{"compound": "cubic Cs₂TeI₆", "space_group": "No. 225", "method": "PBEsol", "bulk modulus [GPa]": 12}
{"compound": "orthorhombic ordered Hf₀.₅Zr₀.₅OSe", "space_group": "No. 25", "system": "under 8 GPa pressure", "method": "PBEsol", "lattice constant a [Å]": 3.854, "lattice constant b [Å]": 3.859, "lattice constant c [Å]": 7.347, "density [g/cm³]": 6.985, "mean distance to the nearest neighbour [Å]": 2.178, "shortest distance from Hf to its first shell of neighbours [Å]": 1.948}
{"compound": "trigonal SrCaNI", "space_group": "No. 164", "method": "r2SCAN", "bulk modulus [GPa]": 50}
{"compound": "cubic Cr₃Sn", "space_group": "No. 223", "method": "HSE06", "Poisson's ratio (Hill average)": 0.319, "longitudinal speed of sound in a polycrystal [km/s]": 6.422, "transverse speed of sound in a polycrystal [km/s]": 3.313, "elastic Debye temperature [K]": 467.7}
{"compound": "trigonal Sr₂MgSe₃", "space_group": "No. 164", "method": "PET-OMAD-S (machine-learned potential)", "formation energy [eV/atom]": -1.8}
{"compound": "Ag2ZnBr4", "space_group": "Aem2", "method": "PET-MAD-S 1.6 (machine-learned potential)", "formation energy [eV/atom]": -0.8}
{"compound": "cubic Xe", "space_group": "No. 229", "method": "HSE06+D3", "remark": "doubtful: the cell may not be fully relaxed", "density [g/cm³]": 2.995, "mean distance to the nearest neighbour [Å]": 4.556, "lattice constant a [Å]": 5.261, "shortest distance from Xe to another atom [Å]": 4.556, "expt.": "Xe (fcc, Fm-3m): density = 3.77 g/cm³"}
{"compound": "tetragonal La₂CoLiC", "space_group": "No. 123", "method": "PBEsol+DMFT", "largest lasting moment of a d shell in the paramagnet [μB]": 0.158, "largest instantaneous moment of a d shell [μB]": 1.516, "mass enhancement of the quasiparticles": 1.137}
{"compound": "monoclinic InGeS₃", "space_group": "No. 12", "method": "rev-vdW-DF2", "formation energy [eV/atom]": -0.5}
{"compound": "orthorhombic YLu₂TaO₇", "space_group": "No. 63", "method": "TPSS", "theoretical band gap [eV]": 3.6}
{"compound": "Sc6PSb5", "space_group": "C2/m", "method": "r2SCAN", "theoretical band gap [eV]": 0.0}
{"compound": "Al2Zr2TeSe", "space_group": "P4mm", "method": "HSE06", "theoretical band gap [eV]": 0.0}
{"compound": "tetragonal Hf₂FePdP₂", "space_group": "No. 115", "method": "r2SCAN", "elastic Debye temperature [K]": 340.1}
{"compound": "trigonal Al₂TeO₆", "space_group": "No. 162", "method": "HSE03", "theoretical band gap [eV]": 3.5}
{"compound": "Cu5AgP", "space_group": "P4/mmm", "system": "+6.75% shear strain between [110] and [001]", "method": "SOGGA", "density of states within about 0.2 eV of the Fermi level [states/eV per atom]": 0.342, "energy relative to the unstrained cell [meV/atom]": 8.832, "shear stress [GPa]": 3.265}
{"compound": "tetragonal CI₄", "space_group": "No. 121", "method": "B3LYP", "theoretical band gap [eV]": 2.4}
{"compound": "tetragonal HgO", "method": "SevenNet-l3i5 (machine-learned potential)", "formation energy [eV/atom]": -0.1, "expt.": "HgO (red, Pnma): formation enthalpy = -90.8 kJ/mol (298.15 K)"}
{"compound": "trigonal Nb₆C₅N", "space_group": "No. 162", "system": "under biaxial strain of -0.5% in the (0001) plane", "method": "r2SCAN", "strain normal to the (0001) plane [%]": 0.301}
{"compound": "tetragonal Cd₂PbSiAs₄", "space_group": "No. 121", "method": "HSE06", "theoretical band gap [eV]": 0.0}
{"compound": "cubic Nb₈AlCr₃Mo₄", "space_group": "No. 221", "method": "MACE-MPA-0 (machine-learned potential)", "volume [Å³/atom]": 16}
{"compound": "V7Cr6", "space_group": "R-3m", "system": "+4.5% biaxial strain in the (0001) plane", "method": "MACE-MPA-0 (machine-learned potential)", "volume [Å³/atom]": 13}
{"compound": "monoclinic C₁₀F₈N₂", "space_group": "No. 14", "method": "r2SCAN+rVV10+SOC", "theoretical band gap [eV]": 3.2}
{"compound": "C40 CrSi2", "space_group": "P6222", "system": "+1.5% biaxial strain in the (0001) plane", "method": "LC-ωPBE", "theoretical band gap [eV]": 5.8, "expt.": "unstrained CrSi2 (P6222): band gap = 0.3 eV (300 K)"}
{"compound": "tetragonal W₃Ag₂Ni", "space_group": "No. 123", "method": "MS-B86bl", "volume [Å³/atom]": 15}